* one Si atom on free-standing monolayer h-BN with a four-atom hole (one N and its three neighbours), where it lands: RPBE-D3(0) on r2SCAN+rVV10 geometries (remark: bonds of the sheet break open) size of the largest atomic magnetic moment antiparallel to the main moment, integrated over its PAW sphere 0.52 Bohr magnetons, magnitude of the largest atomic moment in its PAW sphere 0.53 Bohr magnetons